DFT results

CoTeMoO6 (P21212), sheet, 1 layer | rVV10 (remark: not the ground state) | m_h* (harmonic average over directions): 8.301 m_e | largest single-site spin moment (m_max): 2.555 μB
SO3 (sulfur trioxide) (P21/c) | GW (G0W0 from r2SCAN) | theoretical largest gap near E_F: 9.168 eV | theoretical energy gap between occupied and unoccupied states: 9.168 eV
Al3Sc4N7 (Cm), oxygen substituting for nitrogen (site 4 of 7), 1 in 21 | SCAN+rVV10 (remark: doubtful: it includes the strain energy of another functional's geometry) | energy of substitution: -2.7 eV
Pd7Fe2 (Fmmm) | HSE | theoretical electronic band gap: 0.0 eV
Pd6SiSb2 (P-62m) | GGA-PBEsol | DOS within ~0.2 eV of E_F: 0.373 states/eV per atom | Hill shear modulus: 36.44 GPa | isotropic Young's modulus in the Voigt–Reuss–Hill (VRH) scheme: 101.5 GPa | elastic modulus C11: 226.7 GPa | elastic modulus C12: 145.3 GPa | elastic modulus C13: 136.7 GPa
Al3GaIn3N7 (Cm) | r2SCAN+rVV10 | theoretical largest gap near E_F: 1.379 eV | theoretical energy gap between occupied and unoccupied states: 1.379 eV
HfS2Cl2 (C2/m), sheet, 2 layers | vdW-DF3-opt2 | conduction band minimum below the vacuum level: 4.5 eV
MnRaSbF (101) surface (P4/nmm), 8.2 Å film | r²SCAN (remark: not the ground state) | magnetic moment: 1.2 μB/atom
Sn4CuAuNi2 (P-3m1) | MACE-MPA-0 (machine-learned potential) | average volume per atom: 19 Å³/atom
HgZnSSe (Cm) | N12 | average volume per atom: 24 Å³/atom
Ag2SiTe3 (010) surface (Cmc21), 11.4 Å film | HSE | theoretical electronic band gap: 1.5 eV
HfTiZr2Se2O10 (Cm) | RPA@r2SCAN | enthalpy of mixing ΔH_mix from the Pm end members HfZrSeO5 and TiZrSeO5: 1.582 meV per atom
TiV2O5 (Cmcm) | HSE | average volume per atom: 11 Å³/atom
PdKCsH6 (F-43m) | r²SCAN | Hill shear modulus: 5.34 GPa | isotropic Young's modulus in the Voigt–Reuss–Hill (VRH) scheme: 14.26 GPa | enthalpy of mixing ΔH_mix from the Fm-3m end members K2PdH6 and Cs2PdH6: 20.43 meV per atom | ν (Hill average): 0.336 | polycrystalline longitudinal sound velocity: 2.724 km/s | polycrystalline transverse sound velocity: 1.355 km/s
ordered Hf0.2Zr0.2Ti0.6N (I4mm) | HSE | DOS within ~0.4 eV of E_F: 0.335 states/eV per atom
ordered PbS0.75Se0.25 (Cmmm), bismuth substituting for lead (next to 5 S and 1 Se), 1 in 16 | GGA-PBEsol | energy of substitution: 0.8 eV
Ta3B4 (Immm), iron substituting for tantalum (7-fold site), 1 in 15 | r²SCAN | DOS within ~0.4 eV of E_F: 0.247 states/eV per atom | electron spin polarization in an energy window around E_F: -13.68 % | M_tot per cell: 3.22 μB | largest single-site spin moment (m_max): 2.809 μB
SnCuCa (Pnma), neutral calcium self-interstitial, 24-atom cell, from the pure elements | GGA-PBEsol | E_f: 2.6 eV
GaSeF (Pnnm) | OFR2 | theoretical minimum vertical band gap: 2.795 eV
6R-calcium disilicide (R-3m), scandium substituting for calcium, 1 in 8 | r²SCAN | energy of substitution: 0.4 eV
Al2W5C3 (R-3m) | r2SCAN+rVV10 (remark: doubtful: the cell's symmetry or starting geometry may have kept it from a lower structure) | DOS within ~0.4 eV of E_F: 0.625 states/eV per atom
HfTe, (11-20) film, about 7 Å thick, with S for the outermost Te | rev-vdW-DF2 | E_vac − E_F: 3.7 eV
Heusler AlNi2Hf (110) surface, 4.3 Å film | WC | E_vac − E_F: 3.6 eV
Mn3Ge (Pm-3m) | GGA-PBEsol | magnetic moment: 1.2 μB/atom; vs observed: Mn3Ge (D0_22, I4/mmm): saturation moment per atom 0.23 μB (298 K, composition Mn3.4Ge)